Calculated properties

Calculations on Pbca-ZrO2 (antipolar orthorhombic polymorph) (on a (101) polar-phase template at +2% epitaxial strain, each phase in its own minimum-energy orientation) with r2SCAN+rVV10 yield an effective coordination number of Zr of 6.8, a mean bond length of Zr of 2.165 Å, an effective coordination number of O of 3.4 and a mean bond length of O of 2.163 Å.